Crystal & Symmetry & System & Functional & Average nearest-neighbor outward relaxation at the defect site [angstrom] & max. displacement of host atoms [angstrom] \\
\hline
Ba2OsH6 & Fm-3m & neutral vacant osmium site (Vac_Os), cell size N_atoms = 36 & DFT-r2SCAN & 0.438 & 0.438 \\
ordered ZnS0.5Te0.5 & R3m & neutral vacant sulfur site (Vac_S) (site 2 of 2), cell size N_atoms = 32 & DFT-r2SCAN & -0.175 & 1.201 \\
HfZrNb2Sn2 & I4mm & neutral niobium-on-tin antisite defect (Nb_Sn) (next to 1 Hf, 4 Nb and 4 Zr), cell size N_atoms = 30 & DFT-r2SCAN & -0.057 & 0.208 \\
CsSc3Cu2Te6 & C2/m & neutral vacant copper site (Vac_Cu), cell size N_atoms = 36 & DFT-r2SCAN & -0.019 & 0.162 \\